DFT results

GGA-PBEsol predicts that AgC2N3 in Pnma (remark: doubtful) has an effective mass of electrons of 0.68 mₑ.